Formula  Case  Functional  Remark  Result
β-Si3N4(0001) (NH2: 6.0 nm⁻², NH: 6.0 nm⁻²)  etch step (*N)2(*NH)ZrF + HF(g) + H2O(g) → (*N)2ZrF2···*NH2 + H2O(g) (HF adding across the Zr-N back bond (to *NH), with H2O as the proton's relay; Zr in place of the reacting Si atom; the site also has a dative bond to *NH), 1.50 nm² surface cell  r²SCAN+rVV10  this method missed its lab check on barriers  energy barrier from the adsorbed reactants to the transition state 0.42 eV; transition-state energy minus the sum of the isolated reactant energies -0.99 eV; transition-state energy relative to the adsorbed products 1.19 eV
H-terminated Si(001)-(2×1) under −3.0% in-plane strain  reaction GeH4(g) + H* → GeH3* + H2(g) (exchange with a surface group; the two bonds swap partners) at a surface Si atom, 2.22 nm² surface cell  r²SCAN+rVV10  not checked against measurements; a lower path may exist  activation barrier from the adsorbed state 2.59 eV; ΔE‡ measured from the infinitely separated reactants 2.43 eV; barrier for the back reaction of the adsorbed products 2.76 eV; Ea,overall incl. desorption (largest energy increase from any state to a later one) 2.59 eV
bare Ir(111)  etch step O2(g) → O (on 1 Ir) + O (on 3 Ir) (O2 breaking its O-O bond), 1.02 nm² cell  RPBE//r²SCAN+rVV10  not checked against measurements  intrinsic activation energy (relative to the adsorbed reactant) 0.19 eV; relative energy of the transition state, with the separated reactants as zero -0.51 eV
hydroxylated monoclinic HfO2(001), with 7.6 bridging OH per nm²  etch step *Hf + *OH + HI(g) → *Hf-I + H2O(g) (HI turning OH into H2O), 1.06 nm² surface cell  HSE06-D3(BJ)//r²SCAN+rVV10  not checked against measurements; a barrierless path may exist  intrinsic activation energy (relative to the adsorbed reactant) 0.14 eV; relative energy of the transition state, with the separated reactants as zero -0.42 eV; ETS − E_products(ads) 0.74 eV; Ea,overall (largest rise from any state to a later one, incl. desorption) 1.14 eV
amorphous SiO2 with 4.1×10¹⁴ OH/cm²  reaction Mo(cht)(CO)3 → Mo(cht)(CO)2* + CO (Mo(cht)(CO)3 = tricarbonyl(cycloheptatriene)molybdenum), 1.45 nm² supercell  ωB97M-V//r²SCAN+rVV10  r2SCAN+rVV10 missed its lab check on barriers; one patch of a glass that a learned potential made; the slab has a lower form  Ea from the adsorbed state 1.51 eV; transition-state level, with the zero of energy at the separated reactants 0.35 eV
clean Si(001)-(2×1) surface with Ge as the topmost atomic layer  reaction C (second layer) + Ge (top layer) → C (top layer) + Ge (second layer) (direct exchange between the top two layers; the two bonded atoms swap places directly, with no adatom or vacancy to help), 2.36 nm² surface cell  r²SCAN+rVV10  not checked against measurements  barrier height 2.48 eV; reverse activation energy 2.36 eV
InP(100)-(2×2), ending in P dimers with one H each  etch step *In + *PH + HCl(g) + H2O(g) → *In-Cl + *PH-H + H2O(g) (HCl splitting its H-Cl bond over In and PH, with H2O as the proton's relay), 1.39 nm² surface cell  RPBE//r²SCAN+rVV10  not checked against measurements; a lower path may exist  intrinsic activation energy (relative to the adsorbed reactant) 0.75 eV; relative energy of the transition state, with the separated reactants as zero 0.58 eV; ETS − E_products(ads) 1.32 eV
bare α-Al2O3(0001)  etch step CH3Cl(g) → CH3 (on 1 O) + Cl (on 1 Al) (CH3Cl breaking its C-Cl bond), 1.37 nm² cell  HSE06-D3(BJ)//r²SCAN+rVV10  not checked against measurements  intrinsic activation energy (relative to the adsorbed reactant) 1.27 eV; relative energy of the transition state, with the separated reactants as zero 0.27 eV; reverse activation energy 2.20 eV
clean Si(001)-2×1, with one As atom just under the site  reaction PH3(g) → PH2* + H* (dissociative adsorption) at the two atoms of one dimer (bare Si and bare Si), 2.36 nm² cell  rev-vdW-DF2//r²SCAN+rVV10  r2SCAN+rVV10 missed its lab check on barriers  activation barrier from the adsorbed state 0.77 eV; ΔE‡ measured from the infinitely separated reactants -0.33 eV; reverse activation energy 1.63 eV
stepped H-terminated 4H-SiC(000-1) surface with bilayer-high steps  reaction Cl(g) + H* → HCl(g) (abstraction by a radical) at a surface Si atom at a step's edge, 2.62 nm² surface cell  RPBE//r²SCAN+rVV10  r2SCAN+rVV10 missed its lab check on barriers; a barrierless path may exist; a carrier lies partly on the slab's underside; no saddle was found; the surface has already gained unpaired spins  activation barrier from the adsorbed state 0.19 eV
bare ruthenium(0001)  reaction Ti(NMe2)4 → Ti(NMe2)3* + NMe2* (Ti(NMe2)4 = tetrakis(dimethylamido)titanium), 1.01 nm² supercell  RPBE//r²SCAN+rVV10  r2SCAN+rVV10 missed its lab check on barriers; crowded by its periodic images  Ea from the adsorbed state 0.70 eV
hydroxylated m-ZrO2(-111) with 4.5 bridging OH/nm²  reaction butanal → butanal* (bound by its C and its O), 1.33 nm² supercell  optB88-vdW//r²SCAN+rVV10  r2SCAN+rVV10 missed its lab check on barriers; includes a rearrangement of the surface  Ea from the adsorbed state 0.11 eV